Calculated properties

r²SCAN+U predicts that a (110)-oriented MnVF4 surface (space group Cmmm, No. 65) has a γ_surf of 0.79 J/m^2.
r²SCAN+U gives Mg2VO3 (space group Cm, No. 8) a magnetic moment of 0.00 μB per atom.
r²SCAN+U+rVV10 gives CrSnF7 (space group P4/mbm) a largest local moment of 2.32 Bohr magnetons, a saturation magnetization of 0.00 T and an energy gain of the FM state over the most stable alternative spin configuration of -35 meV per magnetic atom.
r2SCAN predicts that NbVO5 (space group Pnma, No. 62) has a volume per atom of 14.8 A^3/atom.
HSE06 gives MgBe3O4 (space group I-42m, No. 121) a volume per atom of 7.9 A^3/atom.
r²SCAN+DMFT at 600 K with a fixed double counting, paramagnetic predicts that Co3Cu5 (space group R-3m) (double counting: fixed, bands: r2scan, kelvin: 600) has a DMFT bandgap Eg in the PM phase of 0.0 eV, a maximum persistent local moment μ_loc (one Cartesian component, paramagnetic DMFT) of 0.74 Bohr magnetons and a maximum DMFT instantaneous local moment √⟨m_z²⟩ of 1.54 Bohr magnetons.
r2SCAN gives AuGaSiO5 (space group P1) a largest local moment of 0.08 Bohr magnetons, a saturation magnetization of 0.00 T, a magnitude of the spin polarisation of the Fermi-level density of states of 39 % and an energy gain of the FM state over the most stable alternative spin configuration of 4 meV per magnetic atom.
HSE06 gives CuBe4O5 (space group Imma) a formation energy of -2.39 eV atom⁻¹.
r²SCAN+rVV10 gives NbPSe (space group R-3m) (remark: the magnetic order is undecided) a largest local moment of 0.42 Bohr magnetons, a saturation magnetization of 0.15 T, a magnitude of the spin polarisation of the Fermi-level density of states of 28 % and an energy gain of the FM state over the most stable alternative spin configuration of 0.8 meV per magnetic atom.
r2SCAN predicts that MgInZrN3 (space group Imm2, No. 44) has a formation energy of -1.00 eV atom⁻¹.
r²SCAN+rVV10 predicts that ZrRuF8 (space group P-1, No. 2) has a largest local moment of 1.08 Bohr magnetons, a saturation magnetization of 0.00 T and an energy gain of the FM state over the most stable alternative spin configuration of -1 meV per magnetic atom.
r2SCAN gives FeNiAl2 (space group Fm-3m, No. 225) a magnetic moment of 0.00 μB per atom.
r2SCAN gives Cu2NbO3 (space group P2/c, No. 13) (remark: the magnetic order is undecided) a magnetic moment of 0.04 μB per atom.
r²SCAN+U predicts that Ni3CoMnGeO8 (space group R3m, No. 160) has a magnetic moment of 0.00 μB per atom.
r2SCAN gives Li6BeI8 (space group Fm-3m, No. 225) a formation energy of -1.15 eV atom⁻¹.
r2SCAN predicts that Na4WSe4S (space group P21, No. 4) has a volumetric mass density of 3.60 g/cm^3, an energy above the convex hull of competing phases of 43 meV atom⁻¹ and a cohesive energy of 3.50 eV atom⁻¹.
r2SCAN gives La2PtO5 (space group C2/m) a volume per atom of 15.4 A^3/atom.
r²SCAN+rVV10 gives Ni2SiTe4 (space group C2/m, No. 12) a magnetic moment of 0.00 μB per atom.
r²SCAN+U+rVV10 gives FePdSbO5 (space group P-1) a volumetric mass density of 6.31 g/cm^3 and an energy above the convex hull of competing phases of 115 meV atom⁻¹.
r²SCAN+rVV10 gives Li3PbTe (space group R-3m, No. 166) a volumetric mass density of 4.92 g/cm^3, an energy above the convex hull of competing phases of 68 meV atom⁻¹ and a cohesive energy of 2.85 eV atom⁻¹.
r²SCAN+rVV10 gives RuV2O7 (space group I-42d, No. 122) a volume per atom of 14.0 A^3/atom.
HSE06 gives ZnGaAsS (space group R3m, No. 160) a calculated Eg of 1.84 eV.
r²SCAN+rVV10 predicts that ScInHfS5 (space group P-1) has a calculated Eg of 1.56 eV.
r2SCAN predicts that AgTiVO5 (space group Pna21, No. 33) has a calculated Eg of 2.25 eV.
r2SCAN predicts that FeZn (space group P4/mmm, No. 123) has an energy above the convex hull of competing phases of 10 meV atom⁻¹ and a N(EF) of 0.40 per eV per atom.
r²SCAN+U gives V2WO7 (space group P21/c) a formation energy of -2.33 eV atom⁻¹.
r2SCAN predicts that Cu2IrMoRe2S8 (space group I-42m, No. 121) has a calculated minimum vertical gap between the valence and conduction bands of 0.57 eV and a bandgap calculated with spin–orbit coupling (SOC) of 0.40 eV.
r²SCAN+rVV10 gives LaAg3SnO5 (space group P-1, No. 2) a volume per atom of 15.7 A^3/atom.
r2SCAN gives Ca2NiH6 (space group I4/mmm, No. 139) a volume per atom of 9.1 A^3/atom.
r2SCAN gives Sr5Ni2Pd11 (space group R-3m, No. 166) a volume per atom of 19.2 A^3/atom.
r²SCAN+rVV10 predicts that BeAl2Ge2As4 (space group P-4, No. 81) has a volume per atom of 21.4 A^3/atom.
r2SCAN predicts that a (102)-oriented CaMnFeNbN4 surface (space group P-421m, No. 113) has a vacuum work function of 3.88 eV.